Simulation summary

Q: What does DFT-PBEsol give for polar orthorhombic (Pca21) HfO2 with Gd on 6.25% of the cation sites and compensating vacancies on 1.56% of the O sites ((001) film at +3% biaxial strain, one quasi-random Hf30Gd2O63 cell, uniform polarization reversal through the tetragonal structure) (remark: not checked against measurements)?
A: The energy of the reversed state relative to the start, with the dopants left in place is 17.7 meV per formula unit and the spontaneous polarization (half the charge switched along c) is 37.5 μC/cm².